Computed values

## sapphire (Al2O3), Nb atom occupying an Al lattice site (Nb_{Al}), defect charge -1, spin moment 3 μB, concentration 1·10²⁰ cm⁻³, neglecting scattering by free electrons and holes
PBEsol (partly with r²SCAN force constants) + T-matrix and Boltzmann transport results
remark: the same calculation in r2SCAN missed its lab check on dopants that give free carriers; leaves out scattering by the defect's spin or reorientation
mean phonon-defect scattering rate from the mass change alone (2 THz): 0.61 ns⁻¹
mean phonon-defect scattering rate from the mass change alone (3 THz): 4.7 ns⁻¹
mean phonon-defect scattering rate from the mass change alone (4 THz): 32 ns⁻¹
mean phonon-defect scattering rate from the mass change alone (6 THz): 170 ns⁻¹
mean phonon-defect scattering rate from the mass change alone (8 THz): 76 ns⁻¹
mean phonon-defect scattering rate from the mass change alone (12 THz): 37 ns⁻¹